{"compound": "barium platinate (BaPtO3)", "space_group": "Cmcm", "method": "r2SCAN meta-GGA", "enthalpy of formation [eV atom⁻¹]": -1.64}
{"compound": "CoAgCu2Al6", "space_group": "P3m1", "method": "HSE06 hybrid DFT", "enthalpy of formation [eV atom⁻¹]": -0.20}
{"compound": "Ca2SeF2", "space_group": "P-3m1", "method": "r2SCAN meta-GGA", "enthalpy of formation [eV atom⁻¹]": -3.41}
{"compound": "Sn2V3TiGe2", "space_group": "P3m1", "method": "DFT (PBEsol)", "enthalpy of formation [eV atom⁻¹]": -0.07}